{"compound": "clean (111) surface of copper in comparison with amorphous HfO2 bearing 6.7 OH per square nanometer", "system": "initial uptake of HfI4 after the inhibitor acetylacetone (enol) (100 Pa; a layer with a one-molecule gap in each cell wherever it stays), precursor at 10 Pa", "method": "transition-state theory on optB88-vdW//r2SCAN+rVV10 (no better than guessing on published processes)", "remark": "r2SCAN+rVV10 missed its lab check on sticking probabilities; first steps on ideal surfaces, not a film's selectivity; one patch of a glass that a learned potential made; the limits are for a further step that takes 1 s or no time; this approach missed its lab check on selectivity; uptake on Cu(111) may be too high; uptake on HfO2 is rough", "log10 uptake-rate ratio, Cu(111) over HfO2, at 150 °C (lower bound)": 0.0, "upper limit of log10 of the uptake rate on Cu(111) over that on HfO2 at 150 °C": 3.1}